First-principles data

Sr8Mn4Ge7SiO4S24 (Cm) by r2SCAN → ρ 3.37 g/cm3, ΔE vs. competing phases 17 meV/atom, E_coh 4.45 eV atom⁻¹
Ti3Te2 (I4/mmm) by r2SCAN → ρ 5.79 g/cm3, ΔE vs. competing phases 76 meV/atom, E_coh 4.35 eV atom⁻¹, DOS at EF 0.64 per eV per atom
tetragonal intermetallic CaTa2Ir2 (I4/mmm) by r2SCAN → ρ 12.70 g/cm3, ΔE vs. competing phases -16 meV/atom, E_coh 7.05 eV atom⁻¹, DOS at EF 0.54 per eV per atom
FeSi15(CN2)8N16 (P1) by r2SCAN → ρ 2.31 g/cm3, ΔE vs. competing phases 122 meV/atom, E_coh 5.85 eV atom⁻¹
orthorhombic cesium silver tin telluride Cs2Ag2SnTe4 (C222) by r2SCAN+rVV10 → ρ 5.48 g/cm3, ΔE vs. competing phases 46 meV/atom, E_coh 2.97 eV atom⁻¹
hexagonal titanium germanide Ti2Ge (P-62m) by r2SCAN → ρ 5.73 g/cm3, ΔE vs. competing phases -4 meV/atom, E_coh 5.08 eV atom⁻¹, DOS at EF 0.55 per eV per atom
wurtz-stannite Ag2CdSiS4 by r2SCAN → ρ 4.52 g/cm3, ΔE vs. competing phases -13 meV/atom, E_coh 3.49 eV atom⁻¹
rhombohedral calcium platinum oxide Ca4PtO6 (R-3c) by r2SCAN → ρ 5.34 g/cm3, ΔE vs. competing phases 5 meV/atom, E_coh 5.40 eV atom⁻¹
HgInAlSe4 (I-4) by r2SCAN+rVV10 → ρ 5.71 g/cm3, ΔE vs. competing phases 2 meV/atom, E_coh 3.26 eV atom⁻¹
C14 TaFe2 by r2SCAN → ρ 12.00 g/cm3, ΔE vs. competing phases -9 meV/atom, E_coh 5.85 eV atom⁻¹, DOS at EF 0.84 per eV per atom
monoclinic scandium indium vanadium selenide Sc7In8VSe16 (C2/m) by HSEsol → ρ 5.47 g/cm3, ΔE vs. competing phases 72 meV/atom
trigonal ZrTi(SO4)4 (P-3), spin polarization neglected by r2SCANh → ρ 3.06 g/cm3
cubic zirconium tantalum nitride Zr7TaN8 (Fm-3m) by r2SCAN → ρ 8.16 g/cm3, ΔE vs. competing phases 59 meV/atom, E_coh 7.20 eV atom⁻¹, DOS at EF 0.35 per eV per atom
rhombohedral potassium niobate (R3m) by r2SCAN → ρ 4.59 g/cm3, ΔE vs. competing phases -65 meV/atom, E_coh 5.94 eV atom⁻¹; vs measured: KNbO3 (Amm2): density = 4.59 g/cm³ (298 K)
CrBe8Si7As12P4 (P1) by r2SCAN → ρ 3.78 g/cm3, ΔE vs. competing phases 47 meV/atom, E_coh 3.87 eV atom⁻¹
cubic intermetallic Hf2TcPd (Fm-3m) by r2SCAN → ρ 13.29 g/cm3, ΔE vs. competing phases 68 meV/atom, E_coh 6.40 eV atom⁻¹, DOS at EF 0.71 per eV per atom
Sr3WO6 (R-3) by r2SCAN+rVV10 → ρ 6.11 g/cm3, ΔE vs. competing phases 33 meV/atom, E_coh 6.15 eV atom⁻¹
monoclinic Cu2SnS3 (dicopper tin trisulfide) (Cc) by r2SCAN+rVV10 → ρ 4.80 g/cm3, ΔE vs. competing phases 21 meV/atom, E_coh 3.92 eV atom⁻¹, DOS at EF 0.01 per eV per atom; vs measured: density = 4.708 g/cm³ (monoclinic, single crystal, X-ray density)
bixbyite In2O3 (Ia-3), no spin by r2SCAN+rVV10 → ρ 7.10 g/cm3, E_coh 4.68 eV atom⁻¹; vs measured: In2O3 (D5_3, Ia-3): density = 7.179 g/cm³; In2O3 (Ia-3): cohesive energy = 4.46 eV per atom (heats of formation)
SrZnGe2 (Cmcm) by r2SCAN+rVV10 → ρ 5.69 g/cm3, ΔE vs. competing phases 20 meV/atom, E_coh 3.41 eV atom⁻¹, DOS at EF 0.25 per eV per atom
Ba24Pt3HfTi20O72 (P3m1) by r2SCAN → ρ 6.37 g/cm3, ΔE vs. competing phases 6 meV/atom, E_coh 6.30 eV atom⁻¹
orthorhombic Ho3AsS2 (Immm) by r2SCAN+rVV10 → ρ 8.18 g/cm3, ΔE vs. competing phases -3 meV/atom, DOS at EF 0.35 per eV per atom
Hg7Cd24SnSe32 (P-43m) by r2SCAN+rVV10 → ρ 6.08 g/cm3, ΔE vs. competing phases 23 meV/atom, E_coh 2.56 eV atom⁻¹
Cs6CaTe4 (P63mc) by r2SCAN+rVV10 → ρ 4.00 g/cm3, ΔE vs. competing phases -9 meV/atom, E_coh 2.92 eV atom⁻¹